TlGaGe2Te2 (space group R3m), sheet, 1 layer by HSE03 (remark: doubtful) -> E_vac − E_VBM 5.2 eV
alpha-PbF2, (001) face, t_film = 11.5 Å by hybrid DFT (HSE06) -> E_vac − E_VBM 7.5 eV
LiCl, slab model of the (10-10) surface, ca. 14 Å thick by HSE06@PBE -> E_vac − E_VBM 8.5 eV
PbMgSSe (space group R3m, #160), (11-20) face, t_film = 8.0 Å by optB88-vdW -> E_vac − E_VBM 5.3 eV
SiO2 (space group C222_1, #20), (110) face, t_film = 4.4 Å by HSE06@PBE -> E_vac − E_VBM 9.7 eV [experimental value: SiO2 (amorphous): ionisation energy 9.4 eV]
AgNO2 (space group Imm2, #44), two-dimensional structure, number of layers: 1 by optB86b-vdW -> E_vac − E_VBM 6.6 eV
MoSSe (space group Cm), sheet, 2 layers by HSE06@PBE (remark: doubtful) -> E_vac − E_VBM 5.4 eV
AlTaO4 (space group C2/m), (001) surface, 12.3 Å film by DFT (PBEsol) -> E_vac − E_VBM 6.9 eV